Simulation summary

| compound | space group | case | functional | remark | ΔE_f [eV/atom] |
|---|---|---|---|---|---|
| Ta2Sn4S10TeSe | - | sheet | PBE | doubtful: it includes the strain energy of another functional's geometry | -0.52 |
| CoCuGaAs | Pmn21 | - | r2SCAN | - | -0.07 |
| Fe3Co4Ni5 | Pmm2 | - | PBEsol | - | -0.04 |
| RhCo | P-6m2 | - | LDA | doubtful: it includes the strain energy of another functional's geometry | 0.15 |